LDA gives the (11-20) surface of InGa3AsSb3 (R3m) (4.3 Å film) (remark: doubtful: it includes the strain energy of another functional's geometry) a γ_surf of 0.5 J/m^2.

WC gives MoP2 (100) (Cmc2_1) (9.4 Å thin film) (remark: doubtful: it includes the strain energy of another functional's geometry) a γ_surf of 2.5 J/m^2.

r²SCAN+SOC predicts that CsCuBr3 (100) (I4/mmm) (14.6 Å thin film) (remark: doubtful: it includes the strain energy of another functional's geometry) has a γ_surf of 0.1 J/m^2.

GGA-PBEsol gives Ta2IrAl3 (10-10) (P6_3/mmc) (4.4 Å thin film) a γ_surf of 2.3 J/m^2.

r²SCAN predicts that Ta3W2Ru (110) (P4/mmm) (9.0 Å thin film) has a γ_surf of 3.1 J/m^2.

r²SCAN predicts that Cu3Al4 (11-20) (R-3m) (5.6 Å thin film) has a γ_surf of 1.2 J/m^2.

r²SCAN gives Mg2Sn5 (100) (P4/mbm) (10.4 Å thin film) a γ_surf of 0.4 J/m^2.

GGA-PBEsol predicts that CuNi3Sn2Sb (010) (Cm) (6.0 Å thin film) has a γ_surf of 1.4 J/m^2.